{"formula": "La2RhAgGa", "sg": "P2_1/m", "xc": "r²SCAN", "reflectance at a wavelength of 450 nm [%]": 49, "reflectance at a wavelength of 550 nm [%]": 54, "reflectance at a wavelength of 633 nm [%]": 54, "reflectance at a wavelength of 650 nm [%]": 55}